First-principles data

Task: estimate the r2SCAN+D4 result for Br1 I1 Se1 [R3].
Answer: volume per atom 37.9 Å^3/atom